PBEsol ΔSCF on r2SCAN+rVV10 geometries predicts that a surface Zn atom (bonded to 2 O and F, and to F of the adsorbate; 2.7 Å below the adsorbate-free surface's top heavy atom) beside reacted WF6 (split into F5W (on O and Zn) and F (on Zn)) on fluorinated ZnO(101̄0) (wurtzite) with F at 11.9 per nm² (0.75 nm⁻² coverage) (remark: its lab check passed, but had no case like this; the surface is metastable, as it has a lower form; its calibration, in a metal, may not carry over; other products may be lower) has a binding energy Eb of the zinc 2p3/2 level with respect to the vacuum level of the surface without adsorbates (calibrated to one measured line) of 1028.35 eV.